Compound; System; Method; Remark; ΔEf [CH4(g)/H2(g) reference] [eV]; Shift in adsorption energy vs. the clean surface (positive if weaker) [eV]
CH3CC adsorbed on Ru(0001) precovered with 2.0 CN per nm²; 1.02 nm² cell; rev-vdW-DF2; this method missed its lab check on clean surfaces; 2.27; 0.04